Calculated properties

WMo (Amm2), neutral Mo vacancy (site 1 of 3), 36-atom cell, Mo-rich
functional: DFT-PBEsol
remark: doubtful
defect formation energy: 3.4 eV

Co2 Pt1 Te4 (Fd-3m), neutral platinum vacancy defect (Vac_{Pt}), vs. pure elements, 28 atoms/cell
functional: OFR2
remark: doubtful: it includes the strain energy of another functional's geometry
defect formation energy: 0.6 eV

Al1 As6 In5 (Pm), neutral indium vacancy defect (Vac_{In}) (site 4 of 5), vs. pure elements, 24 atoms/cell
functional: DFT-r2SCAN
remark: doubtful
defect formation energy: 3.8 eV

Nb2Ru3Ni3Al4 (P1), neutral Nb-on-Ru antisite (site 1 of 3), 36-atom cell, from the pure elements
functional: DFT-HSE06
remark: doubtful: it includes the strain energy of another functional's geometry
defect formation energy: 1.4 eV

Ir1 Pt3 Sb8 (R-3), neutral antimony vacancy defect (Vac_{Sb}) (next to 3 Pt and 1 Sb), vs. pure elements, 24 atoms/cell
functional: DFT-PBEsol
defect formation energy: 2.9 eV

Fr1 Rb3 Te2 (P-4m2), neutral rubidium vacancy defect (Vac_{Rb}) (site 3 of 3), vs. pure elements, 24 atoms/cell
functional: DFT-HSE06
remark: doubtful: it includes the strain energy of another functional's geometry
defect formation energy: 2.9 eV

Ba1 Cu1 Sn1 (P63/mmc), neutral tin self-interstitial (Sn_{i}), vs. pure elements, 24 atoms/cell
functional: optPBE-vdW
remark: doubtful: it includes the strain energy of another functional's geometry
defect formation energy: 0.2 eV

Al1 Ga4 P3 Sb2 (Cm), neutral phosphorus vacancy defect (Vac_{P}) (next to 1 Al and 3 Ga), vs. pure elements, 30 atoms/cell
functional: PET-OMAD-S (machine-learned potential)
defect formation energy: 3.1 eV

Pb7S3Se4 (Cm), neutral Se-on-S antisite (site 2 of 3), 42-atom cell, from the pure elements
functional: DFT-PBEsol
defect formation energy: 0.1 eV

Ga1 N6 Sc3 Y2 (C2/m), neutral oxygen interstitial (O_{i}), vs. pure elements, 36 atoms/cell
functional: DFT-HSE06
remark: doubtful: it includes the strain energy of another functional's geometry
defect formation energy: -0.5 eV

I4 Rb1 Tl3 (Cmmm), neutral hydrogen interstitial (H_{i}), vs. pure elements, 32 atoms/cell
functional: DFT-r2SCAN
remark: doubtful: it includes the strain energy of another functional's geometry
defect formation energy: 2.2 eV

Cl1 Cu6 In1 O8 (Fm-3m), neutral copper vacancy defect (Vac_{Cu}), vs. pure elements, 32 atoms/cell
functional: DFT-r2SCAN
defect formation energy: 2.8 eV

Hf1 N4 Ta1 Zr2 (P3m1), neutral tantalum vacancy defect (Vac_{Ta}), vs. pure elements, 32 atoms/cell
functional: DFT-r2SCAN
defect formation energy: 2.6 eV

Ge4 Pd3 Rh1 Y2 (P-4m2), neutral palladium vacancy defect (Vac_{Pd}) (4-fold site), vs. pure elements, 40 atoms/cell
functional: r²SCAN+D3(BJ)-ATM
defect formation energy: 1.9 eV

Cu4 Zn1 Zr1 (F-43m), neutral zirconium vacancy defect (Vac_{Zr}), vs. pure elements, 24 atoms/cell
functional: r²SCAN+D3(BJ)-ATM
defect formation energy: 2.8 eV

Cs1 Hg1 Rb1 Te1 (F-43m), neutral rubidium-on-cesium antisite defect (Rb_{Cs}), vs. pure elements, 32 atoms/cell
functional: LAK
remark: doubtful: it includes the strain energy of another functional's geometry
defect formation energy: 0.0 eV

As2 Ga3 In3 N4 (P3m1), neutral arsenic-on-gallium antisite defect (As_{Ga}) (site 2 of 3), vs. pure elements, 36 atoms/cell
functional: DFT-r2SCAN
defect formation energy: 2.3 eV

Hg1 K2 Se4 Sn1 (I-42m), neutral selenium vacancy defect (Vac_{Se}), vs. pure elements, 32 atoms/cell
functional: DFT-PBEsol
defect formation energy: 1.2 eV

H16 Mg7 Ti1 (Fm-3m), neutral magnesium vacancy defect (Vac_{Mg}) (site 1 of 2), vs. pure elements, 24 atoms/cell
functional: DFT-r2SCAN
defect formation energy: 2.0 eV

Al8 N7 P1 (Cm), neutral nitrogen vacancy defect (Vac_{N}) (site 6 of 7), vs. pure elements, 32 atoms/cell
functional: DFT (LDA)
remark: doubtful: it includes the strain energy of another functional's geometry
defect formation energy: 4.8 eV

P2 Rb1 S7 V1 (C2), neutral vanadium self-interstitial, vs. pure elements, 33 atoms/cell
functional: r²SCAN+D3(BJ)-ATM
remark: doubtful: a label or description may not fit the structure that was computed
defect formation energy: 0.1 eV

Cs2NaTlF6 (Fm-3m), neutral Cs vacancy, 40-atom cell, from the pure elements
functional: DFT-PBEsol
defect formation energy: 6.6 eV

S9 Ta1 Te1 W4 (R3m), neutral sulfur vacancy defect (Vac_{S}) (site 6 of 9), vs. pure elements, 45 atoms/cell
functional: r²SCAN+rVV10
defect formation energy: 3.2 eV

Au2 Ge4 Hf1 Zr1 (P4mm), neutral hafnium vacancy defect (Vac_{Hf}), vs. pure elements, 32 atoms/cell
functional: DFT-r2SCAN
defect formation energy: 3.0 eV